Computed values

optB88-vdW gives a neutral Sn vacancy (next to 3 La and 6 Mg) in MgLaSn [P31m] (27-atom cell, from the pure elements) (remark: doubtful: it includes the strain energy of another functional's geometry) a formation energy of 1.39 eV.

r²SCAN+rVV10 predicts that the neutral Va_F defect in CrAlF6 (chromium aluminum fluoride) [P-31c, #163] (48-atom supercell, elemental reference states) has a formation energy of 5.55 eV.

optB88-vdW predicts that the neutral Pt_i defect in intermetallic Sr6RhPt [P-31c, #163] (32-atom supercell, elemental reference states) (remark: doubtful: it includes the strain energy of another functional's geometry) has a formation energy of -1.73 eV.

PET-OMat-S (machine-learned potential) predicts that the neutral Va_N defect in Ti3AlN2 (titanium aluminum nitride) [P6_3/mmc, #194] (48-atom supercell, elemental reference states) has a formation energy of 3.54 eV.

MACE-MPA-0 (machine-learned potential) gives a neutral La vacancy in Mg4LaCu [P-62m] (54-atom cell, from the pure elements) a formation energy of 2.52 eV.

PET-OMat-S (machine-learned potential) gives the neutral Cu_i defect in In4Ga3N7 (indium gallium nitride) [R3m, #160] (42-atom supercell, elemental reference states) a formation energy of 2.74 eV.

MACE-MPA-0 (machine-learned potential) gives a neutral Cr-on-S antisite (next to 2 Cr, 1 Ga and 1 Mn) in Mn2Cr3GaS8 [R-3m] (28-atom cell, from the pure elements) a formation energy of 3.78 eV.

r²SCAN predicts that the neutral Va_Cu defect (site 2 of 2) in ordered Cu3In0.5Ga0.5 [P-6m2, #187] (24-atom supercell, elemental reference states) has a formation energy of 0.61 eV.

GAM predicts that a neutral Ti vacancy in Ti2VO6 [P42/mnm] (36-atom cell, from the pure elements) (remark: doubtful: it includes the strain energy of another functional's geometry) has a formation energy of 5.71 eV.

PBEsol gives a neutral Ga vacancy (6-fold site) in In3Ga3Se8 [R-3m] (28-atom cell, from the pure elements) a formation energy of 0.07 eV.

WC gives the neutral Va_Rh defect in CuRh2O4 (copper rhodium oxide) [Fd-3m, #227] (28-atom supercell, elemental reference states) (remark: doubtful: it includes the strain energy of another functional's geometry) a formation energy of 1.45 eV.

PBEsol predicts that the neutral Cu_Rh defect in intermetallic RhCu7 [Fm-3m, #225] (32-atom cell, Rh-rich growth conditions) has a formation energy of -0.12 eV.

AM05 gives the neutral Zn_Ca defect (site 1 of 2) in Ca3ZnO4 (calcium zinc oxide) [Pmn2_1, #31] (32-atom supercell, elemental reference states) (remark: doubtful: it includes the strain energy of another functional's geometry) a formation energy of 3.35 eV.

PBEsol predicts that the neutral As_In defect in InGa2AlAs4 (indium gallium aluminum arsenide) [Pmm2, #25] (32-atom supercell, elemental reference states) has a formation energy of 1.61 eV.

r²SCAN+rVV10 predicts that the neutral Va_Y defect in intermetallic Y2CoZn [Fm-3m, #225] (32-atom supercell, elemental reference states) (remark: doubtful: the cells may be in different spin or electronic states, so their differences needn't come from the stated change) has a formation energy of 3.07 eV.

LDA gives the neutral In_Si defect in CdIn2SiAs4 [I-42m, #121] (32-atom supercell, elemental reference states) (remark: doubtful: it includes the strain energy of another functional's geometry) a formation energy of 0.37 eV.